Calculated properties

tetragonal Sc4AsS4 (I4/m) was studied in DFT-r2SCAN, where its intrinsic resistivity at 300 K equals 37 μΩ cm. Within optB86b-vdW, tetragonal Ti3C2N (I4/mmm) is found to have a formation enthalpy of -1.3 eV per atom. Experiment gives unstrained CuGaTe2 (chalcopyrite, I-42d) a band gap of 1.23 eV. Within DFT-HSE06, chalcopyrite CuGaTe2 (I-42d) (-3% uniaxial strain along [110]) is found to have a calculated Eg of 1.2 eV. CoP2O6 (P-31m) was studied in PET-OMat-S (machine-learned potential) (remark: not the ground state), where its polycrystalline shear modulus in the Voigt-Reuss-Hill approximation equals 104.0 GPa, its E_Hill equals 260.9 GPa, its C11 equals 465.8 GPa, its C12 equals 154.7 GPa, its C13 equals 63.95 GPa and its C33 equals 226.5 GPa. Within WC, chalcopyrite ZnSiP2 (I-42d) is found to have a mean atomic volume of 19 Å³ per atom. Within DFT-HSE06, YScOSe2 (P4/nmm) (remark: without LO-TO splitting) is found to have a highest phonon wavenumber at q = 0 (without LO–TO splitting) of 534 cm-1. Within GFN1-xTB (tight binding), Al4PAs3 (Pmm2) (remark: without LO-TO splitting) is found to have a highest phonon wavenumber at q = 0 (without LO–TO splitting) of 404 cm-1. RuMoSi4C6 (P3m1) was studied in DFT-PBEsol, where its formation enthalpy equals 0.1 eV per atom.